{"compound": "GaN", "space_group": "P6_3mc, No. 186", "system": "wurtzite structure, in biaxial tension in (11-20), equal strains in the plane, free along its normal", "method": "r2SCAN", "length of the most stretched Ga–N bond at 10% biaxial strain [Å]": 2.142, "length of the most stretched Ga–N bond at 12% biaxial strain [Å]": 2.195}